With a collision-limit estimate on ωB97M-V//PBE0-D3(BJ), we obtain for the gas-phase reaction NiCl2(CO) → NiCl2 + CO (remark: not checked against measurements; a ground state's spin is unsure) an upper bound on log10(k∞/s⁻¹) at 200 °C of 11.0, an upper bound on log10(k∞/s⁻¹) at 300 °C of 11.8 and an upper bound on log10(k∞/s⁻¹) at 400 °C of 12.4. With rev-vdW-DF2, we obtain for the reaction Pt(CH3)(Cp)* → Pt(Cp)* + CH3* on Si-terminated PtSi(011) (axes b < a < c) (remark: the saddle is mainly another motion than the bond's breaking) a platinum-carbon distance in the activated complex (bond being broken) of 2.19 Å, a magnitude of the TS imaginary frequency with the slab atoms held fixed of 21 1/cm, a Bader charge on the adsorbate in the transition state (net) of -1.44 e and a ZPE correction to the forward barrier of -0.05 eV. With r2SCAN+rVV10+SOC, we obtain for an adsorbed Au adatom on a free-standing single puckered layer of GeS (remark: such values missed their lab check) a (1+/0) defect level above the top of the valence band of 0.76 eV, a (1+/0) defect level below the bottom of the conduction band of 1.20 eV, a charge-state transition energy E(+1/0) on the absolute vacuum scale of -4.58 eV, a (0/1−) defect level above the top of the valence band of 1.34 eV, a (0/1−) defect level below the bottom of the conduction band of 0.61 eV and a charge-state transition energy E(0/-1) on the absolute vacuum scale of -3.99 eV. With r2SCAN ΔSCF on r2SCAN+rVV10 geometries, we obtain for a Hf atom (in C2H5Cl2HfO2; bonded to 2 O and 2 Cl, and to 2 O of the surface) of the adsorbed product of the step O-HfCl3* + glycol → O-HfCl2(OCH2CH2OH)* + HCl (earlier: HfCl4 binds at O-H and loses Cl as HCl) on α-cristobalite SiO₂(101) surface with 4.9 single silanol groups per nm² (coverage = 0.61/nm2) (remark: not checked against measurements; the product may have lower forms; less sure for a transition metal in a compound) a XPS chemical shift of Hf 4f7/2 vs. Hf bonded to 4 Cl in HfCl₄(g) of -1.33 eV, a Hf 4f7/2 CLS in the initial-state approximation, relative to Hf bonded to 4 Cl in an isolated HfCl₄ molecule of -0.75 eV and a Hf 4f7/2 core-level shift minus its initial-state part, relative to Hf bonded to 4 Cl in gas-phase HfCl₄ of -0.58 eV. Calculations on the reaction RuCpEt(CO)2 → Ru(C5H5)Et(CO)* + CO* (RuCpEt(CO)2 = dicarbonyl(cyclopentadienyl)(ethyl)ruthenium) on clean Mo(110) (in-plane cell area 1.12 nm², pressure of the gas 10 Pa) with transition-state theory on rev-vdW-DF2//r2SCAN+rVV10 (remark: this method missed its lab check on sticking probabilities) yield a log10(r_net / s⁻¹) per site at 150 °C, competing reactions neglected of 4.0, a log10(r_net / s⁻¹) per site at 250 °C, competing reactions neglected of 3.6, a log10(r_net / s⁻¹) per site at 350 °C, competing reactions neglected of 3.2 and a log10(r_net / s⁻¹) per site at 450 °C, competing reactions neglected of 2.8. Calculations on an oxygen divacancy (V_O–V_O) in α-Al₂O₃ (charge 0, atom: O with 4 Al at 1.85 to 1.99 Å, 2.5 Å from the defect) with r²SCAN (remark: the vacancy's electrons may be shared out unevenly) yield a ground-state partial charge on oxygen from Bader analysis of -1.71 e and a defect-induced change in the Bader charge on oxygen of -0.04 e. Calculations on a free-standing (011) film of 8 cation layers cut from monoclinic (P21/c) ZrO2 (with 3 HF taken up on each face per 38 Å² cell) with r2SCAN+rVV10 (remark: not checked against measurements) yield a mean cation–anion bond length in cation layer 1 (numbered from the surface, average of the two faces) of 2.112 Å, a mean cation–anion bond length in cation layer 2 (numbered from the surface, average of the two faces) of 2.127 Å, a mean cation–anion bond length in cation layer 3 (numbered from the surface, average of the two faces) of 2.139 Å and a mean cation–anion bond length in cation layer 4 (numbered from the surface, average of the two faces) of 2.136 Å. With RPBE//rev-vdW-DF2, we obtain for the dissociation of adsorbed CH₃CH₂OH into adsorbed CH₂CH₂OH and H on W(110) a reaction barrier measured from the adsorbed reactant of 0.91 eV and a transition-state energy relative to the gas-phase reactant of 0.64 eV. With transition-state theory on RPBE//r2SCAN+rVV10, we obtain for the etch step (*Si)2(*SiH)Si(NH2) + HF(g) → (*Si)2SiF(NH2) + *SiH2 (HF breaking the Si-Si dimer bond) on Si(100)-(2×1), with one H on each dimer atom (1.18 nm² cell) (remark: r2SCAN+rVV10 missed its lab check on barriers) a log10 of the reaction rate per free site in s⁻¹ from the gas phase at 1 Torr and 25 °C of -19.4, a log10 of the reaction rate per free site in s⁻¹ from the gas phase at 1 Torr and 250 °C of -9.8, a log10 of the reaction rate per free site in s⁻¹ from the gas phase at 1 Torr and 600 °C of -4.6, a log10 of the rate constant in s⁻¹ for reaction from the adsorbed state at 25 °C of -12.6 and a log10 of the rate constant in s⁻¹ for reaction from the adsorbed state at 250 °C of -1.5. With vdW-DF2, we obtain for atomic H adsorbed on bare tetragonal W2N(001), of the β-Mo2N type (adsorbate loading of 0.68 per nm²) (remark: the surface is metastable, as it has a lower form) a shortest H_ads–W_surf bond distance of 1.75 Å. Calculations on CH₃C(CH₂)N(ads) → CH₃CCH₂(ads) + N(ads) on Al-terminated θ-phase CuAl₂(001) with RPBE//rev-vdW-DF2 yield a reaction barrier measured from the adsorbed reactant of 1.08 eV. Calculations on Zn/Ti co-substituted wurtzite GaN with cation-site fractions of 4.17% Zn and 4.17% Ti (zero external stress, random alloy modelled by one Ga₄₄Zn₂Ti₂N₄₈ SQS) with r2SCAN+rVV10 (remark: not checked against measurements) yield a unit-cell dimension a of 3.185 Å and a c-axis lattice parameter of 5.177 Å. Calculations on the reaction [C5HF6O2]* + HfCp(NMe2)3 → NMe2* + [C5HF6O2]Hf(C5H5)(NMe2)2* (HfCp(NMe2)3 = (cyclopentadienyl)tris(dimethylamido)hafnium) at a full inhibitor layer of hexafluoroacetylacetone (enol) (bound by Hhfac + OH* → C5HO2F6* + H2O; 2.5 per nm²), less one molecule per cell, on amorphous HfO2 with 6.7 OH per nm² (1.19 nm² cell, gas at 10 Pa) with transition-state theory on optB88-vdW//r2SCAN+rVV10 (remark: not checked against measurements; from a constrained structure, not a true saddle; one patch of a glass that a learned potential made; the reference layer relaxed to a lower form; with estimated vibrations) yield a lg(k/s⁻¹) for the reaction starting from the adsorbed state, 250 °C of -11.7. With PBE0-D3(BJ)//ωB97X-D3(BJ), we obtain for the gas-phase dissociation Ru(dmbd)(CO)2 → Ru(CO)2 + dmbd (dmbd: 2,3-dimethylbutadiene) (remark: not checked against measurements) an energy required to break the bond at T = 0 K of 2.80 eV. Calculations on cation-codoped polar orthorhombic ZrO₂ containing Gd (6.25% of cation sites) and Nb (6.25% of cation sites) (0 GPa, one Zr₂₈Gd₂Nb₂O₆₄ quasirandom supercell, lowest of the unconstrained ferroelectric switching paths found, 32 formula units) with r²SCAN (remark: not checked against measurements) yield a ΔE_sw (switching barrier) of 23.6 meV per formula unit. Calculations on gaseous Co(CO)4 (name: tetracarbonylcobalt) with ωB97M-V//ωB97X-D3(BJ) yield an E(anion, optimized) − E(anion, neutral geometry) of -0.64 eV. With r2SCAN+rVV10//rev-vdW-DF2, we obtain for the reaction chain-C6* → CCCCC* + C* on Ni-terminated δ-Ni2Si(100) (axes b < a < c) (chain-C6: a chain of bare carbon atoms) (remark: the same calculation in rev-vdW-DF2 missed its lab check; the barrier may be too low, as DFT didn't follow the whole path) a reaction barrier measured from the adsorbed reactant of 1.56 eV. Calculations on the Σ3 (110) twist grain boundary in rock-salt TiC with r²SCAN (remark: not checked against measurements) yield a specific grain boundary energy of 2.866 J m⁻² and an area-normalised excess volume of 0.15 Å. With scalar-relativistic Hartree-Fock, we obtain for an isolated neutral O–Ir atom pair (different orbitals for different spins, lowest state found) (remark: unlike r2SCAN's) an excess of α over β electrons at an interatomic distance of 1.4 Å of 3 and an excess of α over β electrons at an interatomic distance of 1.5 Å of 3. With binary-encounter-Bethe (BEB) theory on Hartree-Fock orbitals with an ωB97M-V threshold, we obtain for gaseous ZnEt(NHtBu) (name: (tert-butylamido)(ethyl)zinc) (remark: not checked against measurements) a total electron-impact ionization cross section at 8 eV of 0.0332 Å², a total electron-impact ionization cross section at 10 eV of 0.417 Å², a total electron-impact ionization cross section at 12 eV of 1.04 Å², a total electron-impact ionization cross section at 15 eV of 2.80 Å², a total electron-impact ionization cross section at 20 eV of 7.34 Å² and a total electron-impact ionization cross section at 30 eV of 14.1 Å². Calculations on the gas-phase reaction Ti(NHMe)4 → TiH(NHMe)3 + HN=CH2 with transition-state theory on CCSD(T)//ωB97M-V (remark: not checked against measurements; the saddle lies below the separated products) yield a log10 of the high-pressure-limit rate constant in s⁻¹ at 200 °C of -8.2, a log10 of the high-pressure-limit rate constant in s⁻¹ at 300 °C of -4.6 and a log10 of the high-pressure-limit rate constant in s⁻¹ at 400 °C of -2.0. With HSE06, we obtain for wurtzite GaN with Mg on 16.7% of the cation sites and Nb on 8.33% of the cation sites (stress-free, one quasi-random Ga36Mg8Nb4N48 cell) (remark: not checked against measurements) an electromechanical coupling factor kt² of 3.1 %. With rev-vdW-DF2 on r2SCAN+rVV10 geometries, we obtain for one He atom in hydrogenated amorphous carbon (a-C:H, 36 at.% H, C₉₆H₅₄ cell) (remark: not checked against measurements; the glass is a bond-switching model) an incorporation energy at the lowest-energy site (relative to the isolated gas species, negative if bound, median of 5 supercells) of -0.06 eV. Calculations on an O atom (bonded to 2 Ga and 1 Zn; 3.71 Å from the defect) at interstitial H (charge -1; as H on metal; nearest metals In at 1.7 Å, In at 3.0 Å, Ga at 3.2 Å, In at 3.3 Å and Zn at 3.6 Å) in reduced-density amorphous InGaZnO₄ (ρ = 4.75 g cm⁻³) with HSE06 on r2SCAN geometries (remark: such values missed their lab check; a learned potential made the glass; usually not the lowest form at this charge; the sign means little, as η is near 1) yield a ¹⁷O quadrupolar coupling constant C_Q of 4.39 MHz. Calculations on N on O's site in amorphous Ga-Zn oxide (Ga:Zn = 1:5) (at an O site originally bonded to Ga at 1.82 Å, Zn at 1.96 Å, Zn at 2.02 Å, Zn at 2.38 Å, Fermi level at the conduction band minimum, against ½N2 and ½O2) with HSE06 (remark: a learned potential made the glass; not checked against measurements, and a related check on crystals missed; a single hole may be bound too weakly; one site in one model) yield a defect formation energy E^f[X^q] for q = 0 of 4.44 eV. With transition-state theory on r2SCAN+rVV10, we obtain for bis(tert-butylimido)bis(dimethylamido)molybdenum adsorbed on a full inhibitor layer of bis(dimethylamino)dimethylsilane (bound by SiMe2(NMe2)2 → SiC4H12N* + C2H6N*; 1.1 per nm²), less one molecule per cell, on clean TiN(100) surface (in-plane cell area 1.78 nm², pressure of the gas 10 Pa) (remark: not checked against measurements; with estimated vibrations) a log10 of the fractional coverage of physisorbed or chemisorbed intact molecules in equilibrium with the gas at 250 °C, not counting reactions of 0.0. With LDA, we obtain for t-phase (P42/nmc) HfO₂ with Sn dopants on 6.25% of cation sites and non-charge-compensating vacancies on 3.12% of O sites (zero external stress, random alloy modelled by one Hf₃₀Sn₂O₆₂ SQS) (remark: not checked against measurements; the tetragonal cell is distorted, and is tetragonal only on average; the cell is held, and may deform if free) an average ion-clamped dielectric constant ε_∞ of 5.38. With ωB97M-V/SMD//B3LYP-D4 with 12 explicit outer waters, we obtain for the aqueous equilibrium [Zn(C3H4N2)(H2O)5]²⁺ ⇌ [Zn(C3H4N2)(OH)(H2O)3]⁺ + H2O + H⁺ (ligand, in any protonation state: imidazole) (remark: this method missed its lab check; the method's mean absolute error on like measurements is 1.6 log units) a pKa (25 °C) of 8.2 and a standard reaction Gibbs energy at 25 °C of 46.9 kJ/mol. Calculations on one Ar atom in amorphous TiO2 (at one cell's bottleneck, in a ring of 5 Ti and 5 O atoms, centred 1.36 Å from the nearest atom of the undisturbed glass, closest contact Ar to O 2.40 Å) with r2SCAN on r2SCAN+rVV10 geometries (remark: not checked against measurements; a learned potential made the glass) yield an overall permeation barrier along the optimal minimum-energy path (MEP) through the glass, referenced to the isolated gas species of 4.20 eV and an activation energy for diffusion, from the most stable site to the top of the easiest path through the glass of 2.73 eV. With r2SCAN+rVV10//rev-vdW-DF2, we obtain for the reaction SiI(CH3)3* → Si(CH3)3* + I* on Cu(111) (remark: not checked against measurements) a ΔE of reaction with adsorbates at infinite separation of -0.95 eV. With B3LYP-D4/C-PCM, we obtain for the third transition state in the aqueous cleavage of the Sn-O bond of Sn(OH)3-OSn(OH)3 (a cluster model of SnO2) by oxalic acid (3 further explicit waters, etchant at 1 mol/L, a path on which the metal first binds the new group; at this point: Sn-O forms) an interatomic distance r(Sn-O) for the bond to the departing group of 2.105 Å, an imaginary frequency magnitude of 63 1/cm, an incipient Sn–O bond length of 3.189 Å and an angle between the incoming and leaving groups at the reaction center of 54 deg. Calculations on an O atom (bonded to 4 In at 2.09 to 2.28 Å) in In₂O₃ (amorphous) (melt-quench model no. 1, without defects) with r²SCAN (remark: such values missed their lab check; a learned potential made the glass) yield a ¹⁷O quadrupolar coupling constant C_Q of 2.43 MHz and an asymmetry parameter of the nuclear quadrupole interaction of 0.40.